Simulation summary

PET-MAD-S 1.6 (machine-learned potential) predicts that TaWO4 (I-4m2) has a stiffness matrix element C11 of 627.1 GPa, a stiffness matrix element C12 of 113.0 GPa, a stiffness matrix element C13 of 38.52 GPa, a stiffness matrix element C33 of 274.5 GPa and a stiffness matrix element C44 of -50.96 GPa.
PET-OMat-S (machine-learned potential) predicts that trigonal Fe2CdSiO6 (P-3m1) has a stiffness matrix element C11 of 111.3 GPa, a stiffness matrix element C12 of 154.1 GPa, a stiffness matrix element C13 of 136.2 GPa, a stiffness matrix element C33 of 245.5 GPa and a stiffness matrix element C44 of 45.16 GPa.
GGA-PBE gives tetragonal WS3 (tungsten(VI) sulfide) (P4/nmm) a stiffness matrix element C11 of 85.82 GPa, a stiffness matrix element C12 of 44.12 GPa, a stiffness matrix element C13 of 1.37 GPa, a stiffness matrix element C33 of 3.15 GPa and a stiffness matrix element C44 of -0.42 GPa.
MACE-MPA-0 (machine-learned potential) predicts that hexagonal WAl3N4 (tungsten aluminum nitride) (P-6m2) has a stiffness matrix element C11 of 515.6 GPa, a stiffness matrix element C12 of 165.6 GPa, a stiffness matrix element C13 of 84.35 GPa, a stiffness matrix element C33 of 606.1 GPa and a stiffness matrix element C44 of -1241 GPa.
PET-MAD-S 1.6 (machine-learned potential) gives rhombohedral Pb3ZnSe4 (lead zinc selenide) (R-3m) a stiffness matrix element C11 of 55.80 GPa, a stiffness matrix element C12 of 61.42 GPa, a stiffness matrix element C13 of 42.97 GPa, a stiffness matrix element C33 of 86.17 GPa and a stiffness matrix element C44 of 24.25 GPa.
GGA-PBEsol gives tetragonal intermetallic WGa3 (I4/mmm) (remark: doubtful: the cell is unstable against strain in DFT) a stiffness matrix element C11 of 151.7 GPa, a stiffness matrix element C12 of 207.0 GPa, a stiffness matrix element C13 of 109.0 GPa, a stiffness matrix element C33 of 251.0 GPa and a stiffness matrix element C44 of 58.43 GPa.
PET-OMat-S (machine-learned potential) predicts that tetragonal intermetallic Co2Mn (I4/mcm) has a stiffness matrix element C11 of 187.2 GPa, a stiffness matrix element C12 of 192.4 GPa, a stiffness matrix element C13 of 154.6 GPa, a stiffness matrix element C33 of 312.2 GPa and a stiffness matrix element C44 of 66.89 GPa.
rev-vdW-DF2 gives alpha-plumbous oxide a stiffness matrix element C11 of 64.99 GPa, a stiffness matrix element C12 of 64.88 GPa, a stiffness matrix element C13 of 15.40 GPa, a stiffness matrix element C33 of 19.15 GPa and a stiffness matrix element C44 of 16.75 GPa.